According to r2SCAN+U, Ba2CmMoO6 (P-1, triclinic) has an energy separation to the next valence band of the same spin of 0.71 eV. According to r2SCAN+rVV10, RbLiPu2Se4 (Cmcm, orthorhombic) has an energy separation to the next valence band of the same spin of 0.00 eV. According to r²SCAN, EuCO2Cl (C2/m, monoclinic) has an energy separation to the next valence band of the same spin of 0.00 eV. According to r2SCAN+rVV10, K3Y3USe8 (R-3m, rhombohedral) has an energy separation to the next valence band of the same spin of 0.01 eV.